TiHfO4 [Cmmm], +0.8% biaxial strain parallel to (001) by SevenNet-l3i5 (machine-learned potential) → energy relative to the unstrained cell 1.546 meV/atom, mean in-plane stress, positive in tension 2.620 GPa
GaAlNAs [P3m1], -1% biaxial strain parallel to (0001) by DFT (LDA) → energy relative to the unstrained cell 2.017 meV/atom, mean in-plane stress, positive in tension -2.009 GPa
WTiSi2 [Pmc21], -1% [001] uniaxial strain by MACE-MPA-0 (machine-learned potential) (remark: doubtful: it relaxed to a cell whose proportions differ from the given one's by over 8%) → energy relative to the unstrained cell 0.544 meV/atom, uniaxial stress, positive in tension -1.239 GPa
Sr2HfRuO6 [I4/m], +1.12% shear strain between [110] and [001] by MACE-MPA-0 (machine-learned potential) (remark: doubtful: the cells may differ in a second way, such as a distortion that only some of them made, so their differences needn't come from the stated change) → energy relative to the unstrained cell -0.173 meV/atom, shear stress 0.362 GPa
Al2SeS [P-6m2], -1.2% biaxial strain parallel to (0001) by DFT (LDA) → energy relative to the unstrained cell 2.687 meV/atom, mean in-plane stress, positive in tension -1.622 GPa
Ta3AlC2 [P63/mmc], -0.75% biaxial strain in the (10-10) plane by SevenNet-0 (machine-learned potential) → energy relative to the unstrained cell 1.343 meV/atom, mean in-plane stress, positive in tension -2.157 GPa
In3GaTe2Se2, freestanding sheet, uniaxial strain of -1% in the sheet plane, transverse to the shortest primitive vector by PET-OMAD-S (machine-learned potential) → energy relative to the unstrained cell 0.469 meV/atom, uniaxial stress, positive in tension -0.415 N/m
In4SbAs3 [P-43m], +1% biaxial strain parallel to (001) by GFN1-xTB (tight binding) → energy relative to the unstrained cell 0.588 meV/atom, mean in-plane stress, positive in tension 0.325 GPa